DFT results

rhombohedral ordered Cd0.2Zn0.8S (R3m), -2.4% biaxial strain in the (10-10) plane
functional: DFT (PBE)
hole mass (harmonic mean over directions): 0.574 m_e
energy relative to the unstrained cell: 8.663 meV/atom
mean in-plane stress, positive in tension: -2.764 GPa